DFT results

| Compound | Symmetry | Case | Method | Remark | Result |
|---|---|---|---|---|---|
| amorphous In-Ga-Zn oxide (In:Ga:Zn = 5:1:3) | - | O atom (neighbours Zn at 1.91 Å (which has 4 O), Zn at 1.99 Å (5 O), In at 2.13 Å (5 O), Zn at 2.35 Å (5 O)), defect-free, quenched sample 2, 1 eV broadening, energy scale calibrated to ZnO's measured peak | r2SCAN with a full core hole | such values missed their lab check; a learned potential made the glass | onset of the O K-edge absorption (where the cross-section reaches 0.25 Mb) 531.47 eV; centroid of the O K-edge absorption (over 528 to 548 eV) 538.26 eV; peak energy of the O K-edge absorption (the only peak) 534.4 eV |
| a-SiO₂ surface, OH coverage 4.1 nm⁻² | - | reaction O-H* + SiMe3(OMe) → O-SiMe3* + MeOH (first ligand exchange), 1.45 nm² slab cell | RPBE//r2SCAN+rVV10 | r2SCAN+rVV10 missed its lab check on barriers; one patch of a glass that a learned potential made | activation barrier (from the adsorbed state) 1.34 eV; transition-state energy (relative to the separated reactants) 1.44 eV; reverse barrier (from the adsorbed products) 1.38 eV; overall barrier (largest rise from any state to a later one, desorption included) 1.44 eV |
| clean Ru(0001) | - | reaction RuCp2 → C10H9Ru* + H* (by C-H scission; RuCp2 = bis(cyclopentadienyl)ruthenium) at a full inhibitor layer of (dimethylamino)trimethylsilane (bound by SiMe3(NMe2) → SiC5H14N* + ½ H2; 1.9 per nm²), less one molecule per cell,, lateral cell area: 1.57 nm² | r2SCAN+rVV10 | other bonds change too; the inhibitors move aside, over an unknown barrier | reacting C-H distance at the transition state 1.53 Å; reacting H-Ru distance at the transition state 1.66 Å; reacting C-Ru distance at the transition state 2.02 Å |
| initially bare bixbyite In2O3(111), after replacing 3.4 O per nm² by S | - | lateral cell area of 1.78 nm² | r2SCAN+rVV10 | - | highest occupied level of the slab's upper half (relative to vacuum) -6.79 eV; lowest unoccupied level of the slab's upper half (relative to vacuum) -5.52 eV |
| clean Cu(111) | - | reaction [C4H9O3P]H* + Ru(EtCp)2 → [C4H9O3P]Ru(EtCp)* + EtCpH (Ru(EtCp)2 = bis(ethylcyclopentadienyl)ruthenium) at a full inhibitor layer of butylphosphonic acid (bound by BuPO3H2 → PC4H10O3* + ½ H2; 5.4 per nm²), 1.48 nm² surface unit cell, gas-phase pressure of 10 Pa | transition-state theory on rev-vdW-DF2//r2SCAN+rVV10 | not checked against measurements; from a constrained structure, not a true saddle; with estimated vibrations | log10 of the rate constant of the reaction from the adsorbed state in s⁻¹ (250 °C) -50.1 |
| N-decorated O vacancy near the interface of amorphous HfO₂ on amorphous InGaZn₄O₇ | - | 0.6 Å deep in a-InGaZn₄O₇, measured from interface 1 | DFT-HSE06 | one site in one model; this method missed its lab check | isotropic N-14 hyperfine coupling of the atom with the most spin (charge state 0) 27.4 MHz |
| aqueous-phase reaction of H₃PO₄ with In(OH)₂(SbH₂)(H₂O) to form P(O)(OH)₂(OIn(OH)₂(H₂O)) and SbH₃ | - | solutes in molecular (undissociated) form, 1 M in pure water, implicit solvation only | ωB97M-V/SMD//B3LYP-D4 | checked against only a few measurements | Gibbs energy of reaction at 25 °C 10.4 kJ/mol; electronic energy of reaction 0.6 kJ/mol |
| gas-phase reaction SiCl2(NH2)2 → SiCl2(NH2) + NH2 | - | - | ωB97M(2)//PBE0-D3(BJ) | not checked against measurements | bond dissociation enthalpy at 298 K 473.7 kJ/mol |
| Si substituting for Hf at the 180° domain wall on (010) in ferroelectric orthorhombic (Pca2_1) HfO₂ | - | Pbca-like wall, tetragonal mode reversed, polar layers in registry, charge state 0, defect at (0, 0, 0) in the nonpolar parent cell, one defect per 53 Å² of wall | LDA on r2SCAN+rVV10 geometries | not checked against measurements | binding energy to the wall (positive if they attract) 0.011 eV; size of its energy difference between the two domains 0.000 eV |
| gaseous HfEt(NMe2)⁺ | - | doublet, rearranged, cation of: (dimethylamido)(ethyl)hafnium | ωB97X-D3(BJ) | - | zero-point energy 3.950 eV |
| ZrPtSi | Pnma, no. 62 | r2SCAN-relaxed structure, b < a < c | DFT-r2SCAN | - | ballistic conductance per area (across the (001) plane) 0.0516 ×10¹⁵ S/m²; ballistic conductance per area (across the (100) plane) 0.0452 ×10¹⁵ S/m²; ballistic conductance per area (across the (010) plane) 0.0656 ×10¹⁵ S/m²; ballistic conductance per area (across the (110) plane) 0.0625 ×10¹⁵ S/m²; ballistic conductance per area (across the (101) plane) 0.0490 ×10¹⁵ S/m²; ballistic conductance per area (across the (011) plane) 0.0628 ×10¹⁵ S/m² |
| amorphous HfO2 with 6.7 OH per nm² | - | full inhibitor layer of 1,2,4-triazole (bound by triazole + OH* → C2H2N3* + H2O), 1.19 nm² cell, 4.2 molecules per nm² | r2SCAN+rVV10 | this method missed its lab check on layers' densities and losses; one patch of a glass that a learned potential made | mean reaction energy per molecule -0.35 eV; reaction energy of putting back the most weakly held molecule -0.12 eV |
| dissociation of gaseous FeF into Fe and F atoms | - | - | ωB97M-V//ωB97X-D3(BJ) | not checked against measurements; a ground state's spin is unsure | bond dissociation energy at 0 K 4.49 eV |
| coplanar O_Te–V_Te defect pair in 2D 2H-MoTe₂ (free-standing monolayer) | - | - | DFT-HSE06 | may be a broken-symmetry spin state; such sites, shapes and spins missed their lab check | net spin moment (charge -1) 1 μB |
| sphalerite-structure AlN:(Li,V) with 16.7 at.% Li and 16.7 at.% V relative to all cations | - | no applied stress, one SQS realization with cell contents Al₃₂Li₈V₈N₄₈ | DFT-r2SCAN | not checked against measurements; a structure wasn't relaxed in its final electronic state; a structure has almost no gap, so the k-mesh may be too coarse; an electronic state is unsure; sensitive to the k-mesh or electronic state | energy relative to the wurtzite phase 16.4 meV per formula unit |
| Si | Fd-3m | under a constant hydrostatic pressure of 4 GPa, in tension along [111], other stresses relaxed, stress and strain counted from the hydrostatic state | DFT-r2SCAN | - | transverse strain (perpendicular to the load and to [1-10], at 1% tensile strain) -0.2 %; transverse strain (perpendicular to the load and to [1-10], at 2.5% tensile strain) -0.5 %; transverse strain (perpendicular to the load and to [1-10], at 5% tensile strain) -0.9 %; transverse strain (perpendicular to the load and to [1-10], at 7.5% tensile strain) -1.3 %; transverse strain (perpendicular to the load and to [1-10], at 10% tensile strain) -1.6 %; transverse strain (perpendicular to the load and to [1-10], at 12.5% tensile strain) -1.8 % |
| a-WO₃ with 4.1 OH/nm² (W native oxide model) | - | acetic acid adsorbed, lateral cell area: 1.46 nm² | transition-state theory on rev-vdW-DF2//r2SCAN+rVV10 | not checked against measurements; one patch of a glass that a learned potential made | Arrhenius activation energy of molecular desorption (250 °C) 0.94 eV; log10 of the rate constant of molecular desorption in s⁻¹ (150 °C) 6.4; log10 of the rate constant of molecular desorption in s⁻¹ (250 °C) 8.6; log10 of the rate constant of molecular desorption in s⁻¹ (350 °C) 10.0; log10 of the rate constant of molecular desorption in s⁻¹ (450 °C) 11.1 |
| reaction Ni(tmeda)(C2H5)Cl* + H* → Ni(tmeda)Cl* + C2H6* on Al/Ni-terminated NiAl(110) | - | tmeda: tetramethylethylenediamine | rev-vdW-DF2 | this method puts whole depositions too far uphill | reaction energy (each species adsorbed separately) -1.47 eV |
| gaseous Ta(OH)3 | - | - | PBE0-D3(BJ) | - | dipole moment 0.01 D; HOMO energy -4.44 eV; computed HOMO-LUMO gap 4.02 eV; zero-point energy 98.8 kJ/mol; standard entropy at 298 K 348 J/(mol K); harmonic wavenumber of the strongest infrared band 3987 cm-1 |
| amorphous indium gallium zinc oxide with an atomic ratio of In:Ga:Zn = 1:3:2 | - | In atom (neighbours O at 2.05, 2.10 and 2.20 Å; H at 1.79 and 1.99 Å; nearest metal Zn at 3.08 Å; 1.58 Å from the defect) at an O vacancy holding two H (charge 0; as two H on metals; the missing O was bonded to 2 In, 1 Ga and 1 Zn; nearest metals In at 1.6 Å, Ga at 1.8 Å, Zn at 2.7 Å, In at 3.3 Å and Ga at 3.8 Å) | DFT-r2SCAN | such values missed their lab check, which had only other elements; a learned potential made the glass; the structure isn't a minimum in HSE06; includes a lasting rearrangement of the glass | quadrupole coupling C_Q of ¹¹⁵In -181 MHz; field-gradient asymmetry η 0.51 |
| N₂ adsorbate on the Co/Si-terminated CoSi₂(110) facet | - | - | optB88-vdW//rev-vdW-DF2 | the same calculation in rev-vdW-DF2 missed its lab check on binding energies | harmonic free energy of adsorption at 10 Pa (200 °C) 0.43 eV; harmonic free energy of adsorption at 10 Pa (300 °C) 0.65 eV; harmonic free energy of adsorption at 10 Pa (400 °C) 0.87 eV |
| isolated neutral Sc–Ru atom pair | - | spin-polarized (unrestricted), lowest state found | scalar-relativistic r2SCAN | - | net number of unpaired spins (0.25 Å apart) 1; net number of unpaired spins (0.3 Å apart) 1; net number of unpaired spins (0.35 Å apart) 3; net number of unpaired spins (0.4 Å apart) 3; net number of unpaired spins (0.45 Å apart) 1; net number of unpaired spins (0.5 Å apart) 1 |
| a-InGaZnO₄ at a low density of 5.53 g/cm³ | - | O atom (bonded to 3 In; 3.49 Å from the defect) at an O vacancy (charge 0; the missing O was bonded to 2 In and 2 Ga; nearest metals Ga at 1.7 Å, In at 1.8 Å, In at 2.4 Å, Ga at 2.5 Å and In at 3.3 Å) | DFT-r2SCAN | such values missed their lab check; a learned potential made the glass; the sign means little, as η is near 1 | quadrupole coupling C_Q of ¹⁷O 4.86 MHz; field-gradient asymmetry η 0.92 |
| scandium trialuminide | Pm3̄m, no. 221 | unsupported (111) film with a thickness of 1.18 nm, made, 5 atomic planes, ordered array of 3.5 O adatoms per nm² on the upper surface, at 300 K, current flow in the [12̄1] direction | DFT-r2SCAN | not checked against measurements | ballistic conductance per width 4.68 G₀/nm; ballistic conductance per cross-sectional area 0.307 ×10¹⁵ S/m²; ratio to the bulk's ballistic conductance per area 0.546; ratio to the bulk's conductivity (at the same constant relaxation time) 0.257; ratio to the clean film's ballistic conductance (along the same crystal direction) 0.905 |
| HCN(ads) → CN(ads) + H(ads) on Si-terminated PtSi(011) (axes b < a < c) | - | - | optB88-vdW//rev-vdW-DF2 | the same calculation in rev-vdW-DF2 missed its lab check; the saddle is mainly another motion than the bond's breaking | activation barrier from the adsorbed reactant 0.79 eV; energy of the transition state relative to the gas-phase reactant -0.35 eV |
| layered hexagonal (held flat) AlN with Ca on 12.5% of the cation sites and Zr on 12.5% of the cation sites | - | stress-free, one quasi-random Al36Ca6Zr6N48 cell | DFT (LDA) | not checked against measurements | energy relative to the wurtzite phase 122.9 meV per formula unit |
| a free-standing (110) film of 4 cation layers cut from rutile (P42/mnm) TiO2 | - | 2×1 cell, with 2 × (O replaced by NH) on each face per 38 Å² cell | one-shot HSE06 on r2SCAN+rVV10 orbitals and geometries | this method missed its lab check; sensitive to the arrangement of H; the k-mesh can miss a band edge | ionisation energy (from the bulk band edge, mean of both faces) 6.52 eV |
| amorphous indium gallium zinc oxide with an atomic ratio of In:Ga:Zn = 1:1:2 | - | O atom (bonded to 2 Ga and 1 Zn; 3.75 Å from the defect) at an O vacancy holding one H (charge -1; as H on metal; the missing O was bonded to 2 Ga and 1 Zn; nearest metals Ga at 1.6 Å, Zn at 2.0 Å, In at 3.0 Å, Zn at 3.2 Å and Zn at 3.4 Å) | HSE06 on r2SCAN geometries | such values missed their lab check; a learned potential made the glass; it may ionize in a larger cell; metals trap two of the electrons, and in HSE06 such forms are almost never as stable as charge +1; includes a lasting rearrangement of the glass; the sign means little, as η is near 1 | quadrupole coupling C_Q of ¹⁷O 5.37 MHz |
| amorphous In-Ga-Zn oxide (In:Ga:Zn = 2:3:1) | - | Ga atom (bonded to 4 O; 2.72 Å from the defect) at interstitial H (charge +1; as a hydroxyl; nearest metals Ga at 2.6 Å, In at 2.6 Å, Ga at 2.7 Å, In at 2.8 Å and In at 3.0 Å) | DFT-r2SCAN | not checked against measurements; a learned potential made the glass; without the cell's charged background, about 0.2 eV higher per unit of positive charge; with the core hole its sign may differ | initial-state Ga 1s binding-energy shift (relative to its element's mean in the defect-free film) -0.01 eV; initial-state Ga 1s binding-energy shift (relative to the same atom without the defect) 0.01 eV |
| Si(001)-(2×1) with spectator H adatoms and a single C atom in the closest equivalent top-layer site without a direct bond to the reaction site | - | reaction Cl* + H* → HCl(g) (recombinative desorption) at the two atoms of one dimer (Si-Cl and Si-H), 2.36 nm² slab cell | RPBE//r2SCAN+rVV10 | not checked against measurements | reaction energy (to the separated products) 2.50 eV; reaction energy (to the adsorbed products, before desorption) 2.46 eV; desorption energy of the gaseous product 0.04 eV |
| monoclinic zirconia | - | phosphorus replacing oxygen (P_O), at the 4e position, surrounded by 3 zirconium and 1 oxygen atoms averaging 2.21 Å away | DD-RSH-CAM | an unsure finite-size correction; this method missed its lab check | transition level above valence band (+5/+3) 3.38 eV; transition level below conduction band (+5/+3) 2.90 eV |
| single Zr atom on freestanding 1H-TaS₂ monolayer with one S vacancy in the top S layer | - | - | RPBE on rev-vdW-DF2 geometries | the same calculation in r2SCAN+rVV10 missed its lab check | binding energy (at its deepest site, against the free atom, positive if bound) 6.05 eV; energy relative to the free atom (at the transition state for passing through) -3.96 eV; energy relative to an adatom on the pristine sheet (at its deepest site) 0.50 eV; energy relative to an adatom on the pristine sheet (at the transition state for passing through) 2.58 eV |